DFT results

Q: What does MEAM (force field) give for Mn3Fe2Ni2 in R3m, no. 160?
A: The min. optical phonon freq. at Γ (imag. as negative) is 45.41 cm-1.